Simulation summary

## SnSi5C6 (space group Cm), Al substituting for Sn, 1 in 4
PBEsol results
lattice constant a: 16.40 Å
lattice constant b: 3.125 Å
lattice constant c: 5.472 Å
mean distance from the doped site to its 4 nearest neighbours: 1.974 Å
change in volume per atom: -1.403 %

## NiZrF6 (space group Fm-3m), point defect Cr(Ni), 1 in every 4 substituted
PBE results
lattice constant a: 8.115 Å
mean distance from the doped site to its 6 nearest neighbours: 2.003 Å
change in volume per atom: 1.434 %

## calcite CaCO3 (space group R-3c), point defect Al(C), 16.7% Al-doped
PBEsol results
lattice constant a: 5.097 Å
lattice constant c: 16.77 Å
mean distance from the doped site to its 3 nearest neighbours: 1.699 Å
change in volume per atom: 3.291 %

## orthorhombic MgSiN2, point defect Al(Si), 25% Al-doped
PBEsol results
lattice constant a: 5.388 Å
lattice constant b: 6.502 Å
lattice constant c: 5.010 Å
mean distance from the doped site to its 4 nearest neighbours: 1.872 Å
change in volume per atom: 2.925 %